First-principles data

crystal, system, theory, remark, E_surf (mean of both faces) [J/m²], total energy relative to the bulk m-phase (P21/c) [meV per cation], magnitude of the vacuum-level offset between the two faces [eV]
a free-standing (010) film of 2 cation layers cut from monoclinic (P21/c) Hf0.5Zr0.5O2, "Hf and Zr in alternate planes, bare", r²SCAN on r²SCAN+rVV10 geometries, not checked against measurements; it may have no barrier to the lower form; only metastable, 2.19, 1816.7, 0.25
isolated slab with 4 metal-atom layers built from bulk P21/c ZrO₂ in the (001) orientation, clean slab, r²SCAN on r²SCAN+rVV10 geometries, not checked against measurements, 1.55, 650.4, 0.00